Simulation summary

t-HfO₂ (110) slab in vacuum (P42/nmc, 4 cation layers), hkl in the 3.6 × 3.6 × 5.2 Å cell setting, O → 2 F substitution at a coverage of 2 per 26 Å² on each surface by PBEsol on r2SCAN+rVV10 geometries (remark: not checked against measurements; the film left that phase as it relaxed, and what it became depends on the search; the bare film was held to its symmetry) -> reaction energy relative to the bare film per O replaced by 2 F, consuming HF and releasing H₂O (negative if favorable) -2.976 eV
a free-standing (112) film of 8 cation layers cut from tetragonal (P42/nmc) Hf0.5Zr0.5O2, indexed on a 3.6 × 3.6 × 5.2 Å cell, Hf and Zr in alternate planes, with 3 HCl taken up on each face per 37 Å² cell by LDA on r2SCAN+rVV10 geometries (remark: not checked against measurements; it may have no barrier to the lower form; rough, as the bare film leaves this phase; only metastable) -> binding energy per adsorbed HCl relative to the pristine film (negative for favorable binding) -1.693 eV
Pca2_1 ZrO₂ (011) slab in vacuum (8 cation layers), polar along c, added OH⁻/H⁺ ion pairs at 2 per 38 Å² cell, anion on the positive face and cation on the negative by HSE06 on r2SCAN+rVV10 geometries (remark: not checked against measurements; includes the effect of the field from its faces' net charge; rough, as the bare film leaves this phase) -> ΔE_rxn per pair of charges added to the faces (clean-slab reference, H₂O consumed, exothermic if negative) -0.397 eV